DFT results

At the MGGAC level, As1 S2 in C2/m, monoclinic shows a hole mass (harmonic mean over directions) of 0.449 m_e.
According to PET-OMat-S (machine-learned potential), As1 Au1 C2 Hf4 in P-6m2, hexagonal (remark: without LO-TO splitting) has a top optical phonon of 529 cm⁻¹.
At the DFT-r2SCAN level, ScNiNSe in P4/mmm (remark: doubtful: a missing or small moment may come from starting with too little spin, or none) shows a density of states within about 0.4 eV of the Fermi level of 0.456 states/eV per atom.
At the DFT-r2SCAN level, Pb3 S1 Se1 Te1 in C2/m, monoclinic (biaxially strained by +2.4% in the (100) plane, cell otherwise fixed) shows an energy relative to the unstrained cell of 10.46 meV/atom and a mean in-plane stress, positive in tension of 2.087 GPa.